Task: estimate the DD-RSH-CAM with spin-orbit coupling result for Ga2SeS (space group P63mc).
Answer: calculated energy gap 2.40 eV

Task: estimate the r²SCAN+rVV10 result for Gd3CBr3 (space group I4132).
Answer: V/N 24.0 Å³/atom

Task: estimate the r²SCAN result for Ir4Mg3Li9 (space group P-43m) (no spin).
Answer: V/N 14.2 Å³/atom

Task: estimate the r²SCAN result for MnLiN (space group F-43m).
Answer: largest local moment 3.74 μB, saturation magnetic polarisation J_s 0.00 T and min(E_non-FM) − E_FM -404 meV per magnetic atom

Q: What does r²SCAN+U give for Cr2FeKO8 (space group C2/m)?
A: The calculated band gap after filling with potassium is 0.81 eV.

Task: estimate the PBE result for calcium pentafluoroaluminate (CaAlF5) (space group Cm).
Answer: ρ_calc 2.79 g/cm3, decomposition energy ΔE_d (compound minus competing phases) 78 meV/atom and E_coh 5.22 eV/atom

Q: What does r²SCAN+rVV10 give for potassium diiodoaurate (KAuI2) (space group Pnma)?
A: The ρ_calc is 5.49 g/cm3, the decomposition energy ΔE_d (compound minus competing phases) is 59 meV/atom and the E_coh is 2.73 eV/atom.

Task: estimate the HSE06 result for PaKO3 (space group Pm-3m).
Answer: calculated minimum vertical gap between the valence and conduction bands 5.37 eV